Calculated properties

1. β-cobalt, (001) surface plane, 5.2 Å film: GGA-PBE density of states within about 0.2 eV of the Fermi energy 1.480 states/eV per atom, degree of spin polarisation around EF -79.61 %, maximum atom-resolved spin moment 1.856 μ_B